Computed values

Si2CGe (Pmn21) | PBEsol+D3 | theoretical band gap E$_{g}$: 0.0 eV
ZnSiS$_{3}$ (R3c) | HSE06@PBE | theoretical band gap E$_{g}$: 1.1 eV
Bi$_{4}$AsO$_{4}$I (C2/m), uniaxially strained by -1.5% along [001] | r2SCANh | theoretical band gap E$_{g}$: 1.0 eV
sodium metaphosphate (NaPO$_{3}$) (R3m) | HSE06@PBE | theoretical band gap E$_{g}$: 4.6 eV
RbTlF$_{4}$ (P4/mbm) | PBE0 | theoretical band gap E$_{g}$: 4.6 eV
Co$_{3}$NiFe$_{8}$ (Pm$\bar{3}$m) | PBE | theoretical band gap E$_{g}$: 0.0 eV
TaNbV$_{2}$O$_{10}$ (Amm2), +3% biaxial strain parallel to (001) | TPSS | theoretical band gap E$_{g}$: 1.7 eV
Ba$_{2}$GaPO$_{6}$ (Pmm2) | WC (remark: doubtful: the gap is so narrow that the bands may be crossed or inverted) | theoretical band gap E$_{g}$: 0.1 eV
ZrCo$_{6}$Ge$_{6}$ (P6/mmm), -0.8% biaxial strain parallel to (11$\bar{2}$0) | PBEsol | theoretical band gap E$_{g}$: 0.0 eV
BaAg$_{2}$S$_{2}$ (P$\bar{3}$m1), +1.5% biaxial strain parallel to (10$\bar{1}$0) | HSE06@PBE | theoretical band gap E$_{g}$: 1.9 eV
TiMoS$_{4}$ (P2/m) | MS2 | theoretical band gap E$_{g}$: 0.0 eV
HgZnSe$_{2}$ (P3m1) | HSE06 | theoretical band gap E$_{g}$: 0.7 eV